Simulation summary

## gas-phase electron-impact dissociative ionization Si(SiH3)F2 + e⁻ → F⁺ + Si(SiH3)F + 2e⁻
CCSD(T)//ωB97X-D3(BJ) results
remark: not checked against measurements
thermochemical threshold energy at 0 K: 22.71 eV